Calculated properties

Q: What does r²SCAN+rVV10 give for the (31-1) face of monoclinic AlSb15Br48 in Cm?
A: The E_surf is 0.2 J/m^2.